First-principles data

stannite-type Cu2MnGeSe4 was studied in DFT (LDA) (remark: doubtful: it includes the strain energy of another functional's geometry), where its formation enthalpy equals -0.15 eV/atom.

Within SevenNet-0+D3(BJ) (machine-learned potential), GaSeBr (P21/m) (remark: doubtful: it relaxed to a cell whose proportions differ from the given one's by over 8%) is found to have a modulus of rigidity (Hill average) of 8.24 GPa, a VRH Young's modulus of 20.86 GPa and a Voigt-Reuss-Hill Poisson ratio ν_VRH of 0.266.